Simulation summary

MACE-MPA-0 (machine-learned potential) predicts that MgZnO2 (space group R-3m) (-0.8% uniaxial strain along [0001]) has a strain energy per atom of 0.517 meV atom⁻¹ and a uniaxial stress σ (positive in tension) of -2.080 GPa.